Simulation summary

r2SCAN0 run on FeBe31O32 in Fmm2, no. 42 (remark: the magnetic order is undecided) finished: net moment = 0.1 μB per atom